Simulation summary

With r2SCAN, we obtain for Cu4 P2 Sc1 [R-3m] a Sc 3d PDOS at EF (states/eV/Sc atom) of 0.50, a Cu 3d PDOS at EF (states/eV/Cu atom) of 0.040 and a P 3p PDOS at EF (states/eV/P atom) of 0.10.
With r2SCAN, we obtain for Co1 Mn4 V5 [P4/mmm] a V 3d PDOS at EF (states/eV/V atom) of 0.52, a Mn 3d PDOS at EF (states/eV/Mn atom) of 0.32 and a Co 3d PDOS at EF (states/eV/Co atom) of 0.19.
Calculations on Ag4 F3 Se1 [I4/mmm] with r2SCAN yield an Ag 4d PDOS at EF (states/eV/Ag atom) of 0.43, a Se 4p PDOS at EF (states/eV/Se atom) of 1.34 and a F 2p PDOS at EF (states/eV/F atom) of 0.20.
With r2SCAN+rVV10, we obtain for Bi3 Sb2 [Cm] a Bi 6s PDOS at EF (states/eV/Bi atom) of 0.005, a Bi 6p PDOS at EF (states/eV/Bi atom) of 0.016, a Sb 5s PDOS at EF (states/eV/Sb atom) of 0.002 and a Sb 5p PDOS at EF (states/eV/Sb atom) of 0.036.
Calculations on Ta2Mo3 [R-3m] with r2SCAN yield a Ta 5d PDOS at EF (states/eV/Ta atom) of 0.35 and a Mo 4d PDOS at EF (states/eV/Mo atom) of 0.32.
Calculations on Fe3 Mn1 [P6_3/mmc] with r2SCAN yield a Mn 3d PDOS at EF (states/eV/Mn atom) of 0.29 and a Fe 3d PDOS at EF (states/eV/Fe atom) of 0.86.
Calculations on Ag1 Au1 Mg4 [C2/m] with r2SCAN yield an Ag 4d PDOS at EF (states/eV/Ag atom) of 0.023 and an Au 5d PDOS at EF (states/eV/Au atom) of 0.036.
With r2SCAN, we obtain for Ag1 Ir3 Sc4 [R-3m] a Sc 3d PDOS at EF (states/eV/Sc atom) of 0.50, an Ir 5d PDOS at EF (states/eV/Ir atom) of 0.25 and an Ag 4d PDOS at EF (states/eV/Ag atom) of 0.14.
Calculations on Fe3PtAs8 [P2/m] with r2SCAN yield a Fe 3d PDOS at EF (states/eV/Fe atom) of 0.34, a Pt 5d PDOS at EF (states/eV/Pt atom) of 0.10, an As 4s PDOS at EF (states/eV/As atom) of 0.010 and an As 4p PDOS at EF (states/eV/As atom) of 0.11.
Calculations on ZrW2B4 [Immm] with r2SCAN yield a Zr 4d PDOS at EF (states/eV/Zr atom) of 0.39, a W 5d PDOS at EF (states/eV/W atom) of 0.57 and a B 2p PDOS at EF (states/eV/B atom) of 0.088.
With r2SCAN, we obtain for Zr6RuO [P-1] a Zr 4d PDOS at EF (states/eV/Zr atom) of 0.51, a Ru 4d PDOS at EF (states/eV/Ru atom) of 0.20 and an O 2p PDOS at EF (states/eV/O atom) of 0.022.
Calculations on Co1 Ir1 La8 Pd2 [P2/m] with r2SCAN yield a La 5d PDOS at EF (states/eV/La atom) of 0.85, a La 4f PDOS at EF (states/eV/La atom) of 0.082, a Co 3d PDOS at EF (states/eV/Co atom) of 0.23, an Ir 5d PDOS at EF (states/eV/Ir atom) of 0.11 and a Pd 4d PDOS at EF (states/eV/Pd atom) of 0.095.